When C5H10N7NaO2 (P-1) is calculated with r2SCAN+rVV10, the C$_{44}$ is 17.3 GPa, the C$_{55}$ is 9.0 GPa, the C$_{66}$ is 6.3 GPa, the C$_{14}$ is -5.3 GPa, the C$_{15}$ is -3.2 GPa and the C$_{16}$ is -1.7 GPa.

When Zr$_3$SnO (#63) is calculated with r²SCAN, the C$_{11}$ is 169 GPa, the C$_{12}$ is 126 GPa, the C$_{13}$ is 135 GPa, the C$_{22}$ is 192 GPa, the C$_{23}$ is 96.5 GPa and the C$_{33}$ is 236 GPa.

When AgSnIrS$_3$ (#63) is calculated with r²SCAN, the C$_{44}$ is 28.9 GPa, the C$_{55}$ is 37.1 GPa and the C$_{66}$ is 21.5 GPa.

When Zr$_2$Ir$_3$Al$_9$ (#63) is calculated with r²SCAN, the C$_{44}$ is 110 GPa, the C$_{55}$ is 108 GPa and the C$_{66}$ is 105 GPa.

When Ta$_4$Nb$_3$Au (#47) is calculated with r²SCAN, the C$_{44}$ is 63.1 GPa, the C$_{55}$ is 65.5 GPa and the C$_{66}$ is 64.9 GPa.

We ran r²SCAN on AgTe$_2$F$_9$ (#2) and found that its C$_{45}$ is 3.7 GPa, its C$_{46}$ is 2.3 GPa and its C$_{56}$ is 1.8 GPa.

We ran r²SCAN on ScNi$_8$P$_2$ (#12) and found that its C$_{11}$ is 257 GPa, its C$_{12}$ is 146 GPa, its C$_{13}$ is 181 GPa, its C$_{22}$ is 285 GPa, its C$_{23}$ is 163 GPa and its C$_{33}$ is 274 GPa.

We ran r²SCAN on Au5Al2Bi (Immm) (remark: elastically unstable) and found that its C$_{11}$ is 113 GPa, its C$_{12}$ is 91.0 GPa, its C$_{13}$ is 85.8 GPa, its C$_{22}$ is 171 GPa, its C$_{23}$ is 95.4 GPa and its C$_{33}$ is 117 GPa.

When MnTiVS$_4$ (#8) is calculated with r²SCAN, the C$_{11}$ is 119 GPa, the C$_{12}$ is 43.1 GPa, the C$_{13}$ is 46.2 GPa, the C$_{22}$ is 143 GPa, the C$_{23}$ is 41.6 GPa and the C$_{33}$ is 141 GPa.

When Mg$_8$Zn$_2$Sn (#12) is calculated with r²SCAN, the C$_{11}$ is 60.8 GPa, the C$_{12}$ is 28.0 GPa, the C$_{13}$ is 31.5 GPa, the C$_{22}$ is 85.0 GPa, the C$_{23}$ is 31.2 GPa and the C$_{33}$ is 81.6 GPa.

We ran r²SCAN on NbVCo2Ge2 (Pm) and found that its C$_{11}$ is 331 GPa, its C$_{12}$ is 122 GPa, its C$_{13}$ is 126 GPa, its C$_{22}$ is 332 GPa, its C$_{23}$ is 125 GPa and its C$_{33}$ is 329 GPa.

We ran r²SCAN on CaRu$_2$SiC (#63) and found that its C$_{44}$ is 39.4 GPa, its C$_{55}$ is 80.9 GPa and its C$_{66}$ is 72.0 GPa.